[DFT-r2SCAN] Pr2Cd5 (Ibam): ratio of the second-greatest to the greatest of the three principal plasma energies = 0.83, share of sunlight that a flat surface absorbs = 43 %, transmittance of daylight through a film 10 nm thick = 22 %, plasmonic quality −ε1/ε2 at 633 nm = 0.00, reflectance at 633 nm = 49 %, contrast of the reflectance between polarisations at 633 nm = 6 points
[DFT-r2SCAN] YMgGa (P-62m) (remark: only rough, in a semimetal): ratio of the second-greatest to the greatest of the three principal plasma energies = 0.57
[DFT-r2SCAN] Fe5Co2 (R-3m): ratio of the second-greatest to the greatest of the three principal plasma energies = 1, share of sunlight that a flat surface absorbs = 38 %, transmittance of daylight through a film 10 nm thick = 24 %, plasmonic quality −ε1/ε2 at 633 nm = 0.09, reflectance at 633 nm = 54 %, contrast of the reflectance between polarisations at 633 nm = 3 points
[DFT-r2SCAN] Er3RuC4 (Immm): ratio of the second-greatest to the greatest of the three principal plasma energies = 0.83, share of sunlight that a flat surface absorbs = 56 %, transmittance of daylight through a film 10 nm thick = 34 %, plasmonic quality −ε1/ε2 at 633 nm = 0.00, reflectance at 633 nm = 41 %, contrast of the reflectance between polarisations at 633 nm = 16 points